First-principles data

Q: What does HSE06 give for a Si-on-Hf antisite neighboring a Si-on-Hf antisite in zircon-type hafnium silicate (in its lowest form at each charge) (remark: the supercell may bias an open shell's anisotropy; not checked against measurements)?
A: The thermodynamic transition level ε(+1/0) relative to the valence band maximum at a hydrostatic volumetric strain of -1.5% is 0.558 eV, the thermodynamic transition level ε(+1/0) relative to the valence band maximum at a hydrostatic volumetric strain of +1.5% is 1.447 eV, the thermodynamic transition level ε(+1/0) relative to the valence band maximum under +2% biaxial strain in the (001) plane is 1.264 eV, the thermodynamic transition level (+1/0) relative to the valence band maximum, uniaxial stress along [100] giving -1% strain, energetically preferred orientation is 0.742 eV and the thermodynamic transition level (+1/0) relative to the valence band maximum, uniaxial stress along [100] giving +1% strain, energetically preferred orientation is 0.936 eV.

Q: What does r2SCAN+rVV10//rev-vdW-DF2 give for the surface dissociation step Hf(NH)F4* + * → Hf(NH)F3* + F* on Hf/N-terminated HfN(100) (remark: the same calculation in rev-vdW-DF2 missed its lab check)?
A: The forward barrier Ea,fwd, referenced to the adsorbed reactant is 1.39 eV.

Task: estimate the r2SCAN+rVV10 result for the band of the O-H stretch of OH bonded to Hf (the higher in wavenumber of 2 such; one mode per cell) at the reacting site after the step O-H* + O-Hf(OH)3* → (O)2Hf(OH)2* + H2O (earlier: HfCl4 binds at O-H and loses Cl as HCl, then H2O replaces the grafted group's Cl with OH, releasing HCl (three times)) on amorphous SiO2 surface model (OH coverage = 4.1 nm⁻²) (1.5 nm² cell) (remark: not checked against measurements; one small patch, and a learned potential made the glass; the product may have lower forms).
Answer: surface-normal component of the infrared intensity per cell 170 km/mol

Q: What does r2SCAN molecular dynamics give for one impact of a neutral 25 eV Ar atom on substrate-free single-layer h-BN (incident along the normal, aimed at a point 0.1 Å from the middle of the widest gap between the top atoms, on a line that passes 1.35 Å from N at the top and 1.38 Å from B at the top, slab at 0 K, depths below the host's highest atom, negative above it) (remark: one trajectory, not a mean)?
A: The projectile kinetic energy Ek at time 75.9 fs is 1.29 eV and the projectile kinetic energy Ek at time 100.5 fs is 1.35 eV.

Q: What does r2SCAN+rVV10 give for a free-standing (-111) film of 6 cation layers cut from monoclinic (P21/c) ZrO2 (bare, doped with 2 Nd for Zr and 1 O vacancy per 44 Å² cell, dopants in the outermost cation layer) (remark: not checked against measurements)?
A: The ⟨ECoN⟩ of Nd is 5.45, the average bond length d_avg at the Nd site is 2.333 Å, the average Bader effective charge of Nd is 2.15 e, the closest Nd···Nd contact distance is 3.60 Å, the minimum distance between Nd and the oxygen vacancy is 2.05 Å and the average change in host bond vectors far from the dopant sites is 0.00 Å.

Task: estimate the r2SCAN on r2SCAN+rVV10 geometries result for a Ga atom (in C2H6Ga; bonded to 2 C, and to 2 O of the surface) of the adsorbed product of the step GaMe3 → GaMe2* + Me* on wurtzite (B4) ZnO with a bare (10-10) surface (coverage 0.75 per nm²) (remark: the product may have lower forms).
Answer: ground-state partial charge on Ga from Bader analysis 1.48 e, Bader charge on Ga in the core-hole state, including the charge of the hole 1.78 e and change in adsorbate Bader electron population from the ground state to the core-hole state (overestimates electron transfer) 0.28

Q: What does ωB97M-V/SMD//B3LYP-D4 give for the second transition state for Si–Ge bond cleavage by aqueous F⁻ in the SiGe cluster model Si(GeH3)(OH)F-GeH3 (3 further explicit waters, etchant at 1 mol/L, associative path; at this point: Si-Ge breaks)?
A: The Wiberg bond index of the Si–Ge bond to the leaving group is 0.20, the IAO-derived charge of the silicon center is 1.58 e and the IAO partial charge of the leaving germanium atom is -0.33 e.

Task: estimate the PBE0-D3(BJ)/SMD//B3LYP-D4 result for the aqueous cleavage of the Si-O bond of SiF-O at a corner of the cube Si8O12, whose other corners bear H (a cluster model of SiO2) by OH⁻ (3 further explicit waters, etchant at 1 mol/L, associative path) (remark: this method missed its lab check).
Answer: complexation free energy at 25 °C (reactant complex minus separated reactants) 39.0 kJ mol⁻¹, ΔG of TS1 for Si-O bond formation at 25 °C with respect to the separate reactants 59.2 kJ mol⁻¹, ΔG of the adduct intermediate with respect to the separate reactants at 25 °C -21.3 kJ mol⁻¹, G_rel(TS2) at 25 °C (Si–O bond rupture, isolated reactants = 0) 14.1 kJ mol⁻¹ and ΔG(separated reactants → product complex) at 25 °C -33.7 kJ mol⁻¹

Q: What does harmonic transition-state theory on rev-vdW-DF2 give for the formation of SiH2I* and H* from adsorbed SiH3I on (010)-oriented ScSi with Sc/Si surface termination (Miller indices for c < a < b) (remark: this method missed its lab check on barriers; a pose with a barely broken bond is lower; the path may rise further; the barrier may be far too high, as the path may not begin at the reactant's lowest pose; it probably has a faster way to split; only an estimate, as no saddle converged)?
A: The log10 of the forward rate constant in s⁻¹ at 200 °C is 0.0, the log10 of the forward rate constant in s⁻¹ at 300 °C is 2.3 and the log10 of the forward rate constant in s⁻¹ at 400 °C is 3.9.

Q: What does r2SCAN with HSE06 band edges give for an Au substitutional on Ti in tetragonal lead titanate (remark: spin-orbit coupling matters here, and is left out; less sure for a partly filled d or f shell; the host's gap is unsure)?
A: The (3-/-) level relative to the valence band maximum is 1.18 eV and the (3-/-) level's depth below the conduction band minimum is 1.87 eV.

Q: What does harmonic transition-state theory on r2SCAN+rVV10//rev-vdW-DF2 give for the reaction Al(C2H5)2(Cp)* → Al(C2H5)(Cp)* + C2H5* on Al/Cu-terminated η2-CuAl(001) (axes b < c < a) (remark: the same calculation in rev-vdW-DF2 missed its lab check on barriers)?
A: The log10 of the backward rate constant in site⁻¹ s⁻¹ at 300 °C and unit coverages is 10.5 and the log10 of the reactive uptake coefficient per gas-surface collision at T = 300 °C is 0.0.

Task: estimate the r2SCAN+rVV10 result for the band of the antisymmetric C-H stretch of CH3 bonded to three Ru (2 modes per cell) at the reacting site after the step InMe3 → InMe2* + Me* on adsorbate-free Ru(0001) (1.0 nm² cell) (remark: such values missed their lab check in r2SCAN+rVV10; the product may have lower forms).
Answer: harmonic wave number of the lowest-energy mode in the band 2825 cm^-1 and highest harmonic frequency in the band 2855 cm^-1